Calculated properties

At the DD-r2SCANH level, a neutral Ga vacancy (6-fold site) in MgZnGa4O8 [R3m] (56-atom cell) shows a net spin moment of the cell of 3 μB and a largest spin moment on one atom of 0.807 μB.
At the MS-PBEl level, a neutral Co antisite on the Ta site (site 2 of 2) in ordered Ta0.75Nb0.25Co3 [#187] (48-atom supercell) (remark: doubtful) shows a net spin moment of the cell of 27.66 μB.
According to DFT-PBEsol, a Bi-on-Te substitution in ordered ZnS0.75Te0.25 [#38] (sublattice concentration 1/4) (remark: doubtful) has a net spin moment of the cell of 0.259 μB and a largest spin moment on one atom of 0.049 μB.
At the r2SCAN+D3(BJ) level, the neutral As vacancy (site 2 of 4) in InGaPAs [#160] (48-atom supercell) (remark: doubtful: the moment doesn't fit the electron count, so bands are partly filled on this k-mesh) shows a net spin moment of the cell of 0.750 μB and a largest spin moment on one atom of 0.072 μB.
At the r2SCAN+D3(BJ) level, a Mo-on-Ta substitution in monoclinic InTaO4 (sublattice concentration 1/4) shows a net spin moment of the cell of 1 μB and a largest spin moment on one atom of 0.558 μB.
According to mBEEF, an I-on-Te substitution in RbK2TeH [#123] (sublattice concentration 1/8) (remark: doubtful) has a net spin moment of the cell of 0.500 μB and a largest spin moment on one atom of 0.005 μB.
At the mBJ level, a neutral Y vacancy in YAlN2 [P-4m2] (32-atom cell) shows a net spin moment of the cell of 3 μB and a largest spin moment on one atom of 0.515 μB.
According to DFT-PBEsol, a C-on-N substitution (site 2 of 6) in HfTi7Al2N6 [#156] (4.17% C doping) (remark: doubtful) has a net spin moment of the cell of 0.475 μB and a largest spin moment on one atom of 0.038 μB.
At the hybrid DFT (HSE06) level, CoSi31 [#146] (two solute atoms near each other) shows a net spin moment of the cell of 4 μB and a largest spin moment on one atom of 1.726 μB.
At the optB86b-vdW level, a Bi-on-Mg substitution in MgGeP2 [#122] (sublattice concentration 1/10) shows a net spin moment of the cell of 0.915 μB and a largest spin moment on one atom of 0.201 μB.
At the rVV10 level, Na substituting for Mg in MgBrAt [C2/m] (1 in 12) (remark: doubtful) shows a net spin moment of the cell of 0.383 μB and a largest spin moment on one atom of 0.039 μB.
At the DFT (r2SCAN) level, a Sb-on-Ge substitution in MgAg2GeS4 [#31] (sublattice concentration 1/4) shows a net spin moment of the cell of 1 μB and a largest spin moment on one atom of 0.188 μB.
At the r2SCAN+D3(BJ) level, V substituting for Ag in chalcopyrite AgInS2 [I-42d] (10% V) (remark: doubtful: the moment doesn't fit the electron count, so bands are partly filled on this k-mesh) shows a net spin moment of the cell of 3.729 μB and a largest spin moment on one atom of 2.635 μB.
At the r2SCAN+SOC level, an Au-on-Mo substitution in α-MoO3 [#62] (25% Au doping) (remark: doubtful: the moment doesn't fit the electron count, so bands are partly filled on this k-mesh) shows a net spin moment of the cell of 1.34 μB, a largest spin moment on one atom of 0.754 μB and a largest orbital moment on one atom, in size of 0.030 μB.
At the r2SCAN+rVV10 level, a substitutional P atom in rhombohedral graphite (C) [#166] (sublattice concentration 1/64) (remark: doubtful: the moment doesn't fit the electron count, so bands are partly filled on this k-mesh) shows a net spin moment of the cell of 0.556 μB and a largest spin moment on one atom of 0.033 μB.
According to r2SCAN+D3(BJ)-ATM, a Li-on-Zn substitution in Mg2ZnO3 [#131] (sublattice concentration 1/4) has a net spin moment of the cell of 1 μB and a largest spin moment on one atom of 0.132 μB.
At the TM level, the neutral Ag vacancy in AgGeAsO5 [#15] (32-atom supercell) shows a net spin moment of the cell of 1 μB and a largest spin moment on one atom of 0.193 μB.
At the hybrid DFT (HSE06) level, Cd substituting for In (next to 1 Cl and 5 I) in In4ClI3 [Cmmm] (1 in 16) shows a net spin moment of the cell of 1 μB and a largest spin moment on one atom of 0.349 μB.
According to r2SCAN+D3(BJ), the neutral As vacancy (site 3 of 5) in InAl7P3As5 [#8] (48-atom supercell) has a net spin moment of the cell of 1 μB and a largest spin moment on one atom of 0.090 μB.
At the hybrid DFT (HSE06) level, an I-on-Se substitution (site 3 of 3) in a sheet of VPtSe3Te (8.33% I doping) shows a net spin moment of the cell of 5 μB and a largest spin moment on one atom of 1.427 μB.
At the optPBE-vdW level, a Si-on-Al substitution (next to 1 C and 3 N) in Al6C3N2 [#166] (sublattice concentration 1/24) (remark: doubtful) shows a net spin moment of the cell of 0.127 μB and a largest spin moment on one atom of 0.003 μB.
At the WC level, As substituting for Ti in tetragonal PbTiO3 [P4mm] (1 in 8) shows a net spin moment of the cell of 1 μB and a largest spin moment on one atom of 0.265 μB.
At the rVV10 level, an As-on-Se substitution (site 5 of 8) in ordered Ga0.75Al0.25Se [#156] (sublattice concentration 1/24) (remark: doubtful) shows a net spin moment of the cell of 0.112 μB and a largest spin moment on one atom of 0.026 μB.
According to PBEsol+SOC, a neutral Cr vacancy in KCrO2 [P63/mmc] (32-atom cell) (remark: not the ground state) has a net spin moment of the cell of 18 μB, a largest spin moment on one atom of 2.774 μB and a largest orbital moment on one atom, in size of 0.035 μB.
According to AM05, N substituting for O (site 3 of 4) in Bi2GeO5 [Cm] (1 in 20) has a net spin moment of the cell of 1 μB and a largest spin moment on one atom of 0.374 μB.
At the r2SCAN+D3(BJ) level, a Ni-on-W substitution in 2H-WSe2 (sublattice concentration 1/18) shows a net spin moment of the cell of 4 μB and a largest spin moment on one atom of 1.274 μB.
At the DFT (r2SCAN) level, a S-on-O substitution (site 1 of 2) in Sc2CoSnO6 [#146] (sublattice concentration 1/24) shows a net spin moment of the cell of 12 μB and a largest spin moment on one atom of 2.637 μB.
According to r2SCAN+D3(BJ), Li substituting for S (site 2 of 2) in S [P32] (1 in 27) has a net spin moment of the cell of 1 μB and a largest spin moment on one atom of 0.193 μB.
According to mBEEF, an As-on-O substitution (site 2 of 2) in minium (Pb3O4) (sublattice concentration 1/16) has a net spin moment of the cell of 0.999 μB and a largest spin moment on one atom of 0.314 μB.
According to DFT-PBEsol, a S-on-As substitution in CrAs2 [#34] (sublattice concentration 1/24) (remark: doubtful) has a net spin moment of the cell of 0.296 μB and a largest spin moment on one atom of 2.169 μB.
At the TASK level, Hg substituting for Ga in In3GaSe4 [Pmm2] (1 in 4) (remark: doubtful: the moment doesn't fit the electron count, so bands are partly filled on this k-mesh) shows a net spin moment of the cell of 0.555 μB and a largest spin moment on one atom of 0.029 μB.
At the AM05 level, a Mo-on-vanadium substitution in B-V2O5 (sublattice concentration 1/12) (remark: doubtful) shows a net spin moment of the cell of 0.361 μB and a largest spin moment on one atom of 0.130 μB.